Computed values

crystal  symmetry  system  theory  remark  surface energy [J/m²]  expt.
La1 O1 S1  Cmce  (110) surface plane, 10.7 Å thick film  SevenNet-0 (machine-learned potential)  -  0.72  -
RuCoSi4  C2/m  (110) surface, 3.6 Å film  r²SCAN  doubtful: it includes the strain energy of another functional's geometry  1.89  -
C6 Li1  P6/mmm  (10-10) surface plane, 11.2 Å thick film  GGA-PBEsol  -  4.08  -
ordered CdSe0.2Te0.8  R3m  (010) surface plane, 4.5 Å thick film  DFT-LDA  doubtful: it includes the strain energy of another functional's geometry  0.31  -
α-ThSi2-type LaSi2  I41/amd  (100) surface plane, 8.5 Å thick film  PET-OMAD-S (machine-learned potential)  -  0.78  -
corundum V2O3  R-3c  (0001) surface, 4.7 Å film  RPBE  doubtful: it includes the strain energy of another functional's geometry  1.27  -
Ge1 Sb2 Sn1 Te5  Cm  (010) surface plane, 12.4 Å thick film  DFT-LDA  doubtful: it includes the strain energy of another functional's geometry  0.32  -
Ga1 In1 N4 Y2  R-3m  (11-20) surface plane, 8.4 Å thick film  GGA-PBEsol  -  1.85  -
Bi1 Hf1 Zn1  P4/mmm  (110) surface plane, 9.1 Å thick film  GGA-PBE  doubtful: it includes the strain energy of another functional's geometry  0.66  -
Ni  -  (001) surface plane, 21.1 Å thick film  GGA-PBEsol  doubtful: it includes the strain energy of another functional's geometry  2.60  Ni (Fm-3m): mean surface energy = 2.28 J/m²
MgTa2O6  P42/mnm  (001) surface, 13.9 Å film  PET-MAD-S 1.6 (machine-learned potential)  -  2.29  -
AlBAs2  C2/m  (110) surface, 7.0 Å film  PET-MAD-S 1.6 (machine-learned potential)  -  1.01  -
NiFe  R-3m  (11-20) surface, 7.4 Å film  GGA-PBEsol  -  2.63  -
lautite (CuAsS)  Pnma  (010) surface, 3.8 Å film  revPBE+D3(BJ)  -  0.79  -
In2Bi  P63/mmc  (11-20) surface, 8.1 Å film  PW91  -  0.29  -
Ti2Pt2GeSi  R3m  (11-20) surface, 10.4 Å film  r2SCAN+rVV10+SOC  doubtful: it includes the strain energy of another functional's geometry  2.43  -